First-principles data

| Crystal | Symmetry | Case | Theory | EA [eV] |
|---|---|---|---|---|
| AgBiOTe | P4/nmm | (100) surface, 8.1 Å film | LDA | 4.03 |